SrLaMnN$_{4}$ (P2$_{1}$/m, no. 11) by DFT-r2SCAN → density ρ 5.11 g/cc, decomposition energy (negative if stable) 71 meV/atom, atomisation energy per atom 4.92 eV atom⁻¹